formula & case & functional & remark & initial-state Ga 1s binding-energy shift (relative to its element's mean in the defect-free film) [eV] & initial-state Ga 1s binding-energy shift (relative to the same atom without the defect) [eV] \\
\hline
amorphous InGaZnO4 of low density (5.24 g/cm³) & Ga atom (bonded to 4 O; 3.79 Å from the defect) at an O vacancy (charge 0; the missing O was bonded to 1 In, 1 Ga and 1 Zn; nearest metals Ga at 1.4 Å, Zn at 1.8 Å, In at 2.2 Å, Zn at 3.0 Å and In at 3.5 Å) & r²SCAN & not checked against measurements; a learned potential made the glass; with the core hole its sign may differ & -0.06 & -0.17 \\